Zr2V3Al (R-3m, No. 166), neutral v_{V}, 24-atom cell, μ_i = μ_i(pure element) by PBEsol+SOC => formation energy 1.7 eV
Fe13Co3 (P4/mmm, No. 123), neutral Fe_{Co} (site 3 of 3), in the iron-rich limit, using a cell of 32 atoms by r2SCAN => formation energy 0.1 eV
PdNi5 (P-3m1, No. 164), (10-10) slab, t_film = 6.6 Å by r2SCAN => mean distance to the nearest neighbour 2.410 Å, distance between the film's outermost nuclei 5.459 Å, shortest distance between two atoms 2.377 Å
ScTi3 (P63/mmc, No. 194), Lu_{Sc}, 1 out of 6 by r2SCAN => substitution energy 0.3 eV
Pd8Zn2As (Immm, No. 71), (001) slab, t_film = 19.7 Å by PET-OMat-S (machine-learned potential) => surface energy 1.2 J/m2
Pd7Ni5, (100) film, approx. thickness 11 Å, Au instead of the outermost Ni by PBEsol => density of states within about 0.2 eV of the Fermi level 1.507 states/eV per atom, spin polarisation near the Fermi level -66.80 %, largest spin moment on one atom 0.863 μB
AgAu5In2 (C2, No. 5) by MACE-MPA-0 (machine-learned potential) (remark: doubtful: the cell and its end members may not have kept one structure) => energy of mixing from Ag3In and Au3In in the I4/mmm structure -17.58 meV/atom
Hf3Ti7Ga3Sb3 (P-62m, No. 189), neutral Ti_{Sb}, 32-atom supercell by r2SCAN+SOC => density of states within about 0.4 eV of the Fermi level 0.758 states/eV per atom
Ti5CuSb2 (C2/c, No. 15), Zn_{Cu}, 1 out of 4 by r2SCAN+rVV10 => substitution energy -0.5 eV
WSi2C3, (010) film, approximately 14 Å thick, indexed in the unit cell of the ordered structure by HSE06 => calculated band gap 0.0 eV
T′-La2CuO4 (I4/mmm), Sc substituting for La, 1 in 10 by r2SCAN+D3(BJ)-ATM+SOC => density of states within about 0.4 eV of the Fermi level 0.129 states/eV per atom
RbTl2F7 (Cmmm, No. 65), (100) slab, t_film = 10.3 Å by HSE06 => electron affinity 5.9 eV
Sr4Sb2N (I4/mmm), (100) surface, 12.6 Å film by r2SCAN+SOC => work function 3.4 eV
BaLaNiBiO6 (Cm), Ge substituting for Bi, 1 in 4 by PBEsol (remark: doubtful: the cells may be in different spin or electronic states, so their differences needn't come from the stated change) => substitution energy -1.8 eV
CdHgS2 (R-3m, No. 166), (10-10) slab, t_film = 7.1 Å by HSE06 => electron affinity 4.5 eV
InCr4CoSe8 (I-4m2), P substituting for Se (next to 3 Cr and 1 In), 1 in 16 by PBEsol+DMFT => largest lasting moment of a d shell in the paramagnet 3.177 μB, largest instantaneous moment of a d shell 3.404 μB
Zr5CoSb3 (P63/mcm), Ir substituting for Co, 1 in 4 by HSEsol => density of states within about 0.4 eV of the Fermi level 0.526 states/eV per atom
In2PAs (P3m1, No. 156), neutral V_{As} (site 3 of 4), 48-atom supercell by r2SCAN (remark: doubtful) => calculated widest gap near the Fermi level 0.289 eV
Rb2Cu2ZrS4 (C2/m, No. 12), (010) slab, t_film = 3.8 Å by HSE06 => ionization energy 4.6 eV
Nb2S (C2/m, No. 12) by PBEsol => volume 17 Å³/atom
YGa3 (R-3m, No. 166), Ge_{Ga} (12-fold site), 1 out of 36 by r2SCAN => lattice constant a 6.245 Å, lattice constant c 20.38 Å, mean distance from the doped site to its 12 nearest neighbours 3.011 Å, change in volume per atom 0.100 %
Sc3Rh2 (P-3m1, No. 164), (0001) slab, t_film = 11.0 Å by LDA => calculated band gap 0.0 eV
Pb2TeO5 (C2/m, No. 12) by r2SCAN => hole mass (harmonic mean over directions) 1.481 m_e, highest zone-centre vibration of the computed cell 784.6 cm⁻¹
La2Pd2Te (P4/mbm) by mBEEF => density of states within about 0.2 eV of the Fermi level 0.322 states/eV per atom